Calculated properties

compound & space group & system & theory & result \\
\hline
(1 1 0) CdMg$_{2}$O$_{3}$ surface & I4/mmm, no. 139 & slab thickness = 8.9 Å & DFT (PBEsol) & E$_{surf}$ 0.7 J/m^2 \\
Co$_{2}$Ta$_{4}$N & Fd$\bar{3}$m, no. 227 & neutral missing Co atom, supercell size: 28 atoms, reference: pure elements & PET-OMat-S (machine-learned potential) & E$_{f}$ 1.4 eV \\
GeSi3C3Sn & R3m & (11-20) surface, 5.0 Å film & DFT (r2SCAN) & density of states within about 0.2 eV of the Fermi energy 0.273 states/eV per atom \\
(10$\bar{1}$0) 2H-SiC surface & - & H-terminated 10.7 Å slab & DFT (PBE) & surface energy referenced to the bulk and molecular H$_{2}$ -0.059 J/m^2 \\